Task: estimate the PBEsol on rescaled r2SCAN geometries result for N trapped at a vacancy of Ru in RuAl [Pm-3m] (remark: not checked against measurements).
Answer: log10 of the vacancy concentration per host atom required to trap 50% of the N at 100 °C -5.0, log10 of the vacancy concentration per host atom required to trap 50% of the N at 400 °C -3.2 and log10 of the vacancy concentration per host atom required to trap 50% of the N at 800 °C -2.3

Task: estimate the PBEsol on rescaled r2SCAN geometries result for nitrogen trapped by the nickel vacancy in orthorhombic NiSi [Pnma] (remark: not checked against measurements).
Answer: log10 of the vacancy concentration per host atom required to trap 50% of the N at 100 °C -24.9, log10 of the vacancy concentration per host atom required to trap 50% of the N at 400 °C -13.9 and log10 of the vacancy concentration per host atom required to trap 50% of the N at 800 °C -8.9

Task: estimate the DFT (r2SCAN) result for nitrogen trapped by the silicon vacancy in hexagonal Pd2Si [P-62m] (lowest-energy Si site) (remark: not checked against measurements; the whole cell distorts, so it may depend much on the cell's size).
Answer: log10 of the vacancy concentration per host atom required to trap 50% of the N at 100 °C -8.9, log10 of the vacancy concentration per host atom required to trap 50% of the N at 400 °C -5.1 and log10 of the vacancy concentration per host atom required to trap 50% of the N at 800 °C -3.4

Task: estimate the r2SCAN+rVV10 on rescaled r2SCAN geometries result for the N–vacancy complex in cubic Rh [Fm-3m] (remark: not checked against measurements).
Answer: log10 of the vacancy concentration per host atom required to trap 50% of the N at 100 °C -13.2, log10 of the vacancy concentration per host atom required to trap 50% of the N at 400 °C -7.6 and log10 of the vacancy concentration per host atom required to trap 50% of the N at 800 °C -5.1

Task: estimate the r2SCAN+rVV10 on rescaled r2SCAN geometries result for nitrogen trapped by the aluminum vacancy in cubic AuAl2 [Fm-3m] (remark: not checked against measurements).
Answer: log10 of the vacancy concentration per host atom required to trap 50% of the N at 100 °C -19.3, log10 of the vacancy concentration per host atom required to trap 50% of the N at 400 °C -10.7 and log10 of the vacancy concentration per host atom required to trap 50% of the N at 800 °C -6.6

Task: estimate the DFT (r2SCAN) result for nitrogen trapped by the silicon vacancy in orthorhombic RhSi [Pnma] (remark: not checked against measurements).
Answer: log10 of the vacancy concentration per host atom required to trap 50% of the N at 100 °C -15.9, log10 of the vacancy concentration per host atom required to trap 50% of the N at 400 °C -9.2 and log10 of the vacancy concentration per host atom required to trap 50% of the N at 800 °C -6.1

Task: estimate the RPBE on rescaled r2SCAN geometries result for N trapped at a vacancy in Cu [Fm-3m] (remark: not checked against measurements).
Answer: log10 of the vacancy concentration per host atom required to trap 50% of the N at 100 °C -5.0, log10 of the vacancy concentration per host atom required to trap 50% of the N at 400 °C -3.2 and log10 of the vacancy concentration per host atom required to trap 50% of the N at 800 °C -2.3

Q: What does r2SCAN+rVV10 on rescaled r2SCAN geometries give for nitrogen trapped by the carbon vacancy in cubic TaC [Fm-3m] (remark: not checked against measurements)?
A: The log10 of the vacancy concentration per host atom required to trap 50% of the N at 100 °C is -72.5, the log10 of the vacancy concentration per host atom required to trap 50% of the N at 400 °C is -40.2 and the log10 of the vacancy concentration per host atom required to trap 50% of the N at 800 °C is -25.2.